First-principles data

Formula  Space group  Case  Theory  Result
MoP  P-6m2  +0.8% uniaxial strain along [1-100]  r²SCAN  wavenumber of the lowest-lying optical phonon at the Brillouin zone centre (negative if imaginary) 395.4 1/cm
CdTl4Sb4Se  R3m  -  r²SCAN  wavenumber of the lowest-lying optical phonon at the Brillouin zone centre (negative if imaginary) 18.25 1/cm
TaIrCu  Imm2  -  r²SCAN  wavenumber of the lowest-lying optical phonon at the Brillouin zone centre (negative if imaginary) 110.9 1/cm
ordered PbGe0.5Si3.5  Imm2  -  PET-OMat-S (machine-learned potential)  wavenumber of the lowest-lying optical phonon at the Brillouin zone centre (negative if imaginary) 36.65 1/cm; average lattice thermal conductivity at 300 K 14.42 W/mK; κ_l,avg (300 K, no isotope scattering) 14.88 W/mK
ordered Ge0.5Si5.5C  R3m  -1.6% uniaxial strain along [0001]  r²SCAN  wavenumber of the lowest-lying optical phonon at the Brillouin zone centre (negative if imaginary) 62.76 1/cm
Y3Au2In  P4/mmm  -2% biaxial strain in the (100) plane  GGA-PBEsol  wavenumber of the lowest-lying optical phonon at the Brillouin zone centre (negative if imaginary) 48.24 1/cm
ordered Zr0.5Ti0.5Se2  P2/m  +1.5% biaxial strain in the (100) plane  rVV10  wavenumber of the lowest-lying optical phonon at the Brillouin zone centre (negative if imaginary) -73.69 1/cm
Pd3InCu2  P-3m1  -  MACE-MPA-0 (machine-learned potential)  wavenumber of the lowest-lying optical phonon at the Brillouin zone centre (negative if imaginary) 56.73 1/cm